Simulation summary

Cu3AgCl4 (I-42m, No. 121) (+1.6% biaxial strain in the (001) plane, other dimensions held) was studied in GFN1-xTB (tight binding) (remark: without LO-TO splitting), where its highest zone-center phonon equals 240 cm⁻¹.